DFT results

Ca2Lu6Hf2Te15 [P-1] / DFT (r2SCAN) / heat of formation -1.43 eV per atom
BaNiAs2O7 [P-1] / r2SCAN+U / heat of formation -1.90 eV per atom